At the PBEsol level, trigonal KCaBiI6 (P312) (biaxial ε_∥ = +0.8%, (0001) plane) (remark: without LO-TO splitting) shows a highest phonon wavenumber at q = 0 (without LO–TO splitting) of 179 cm^-1.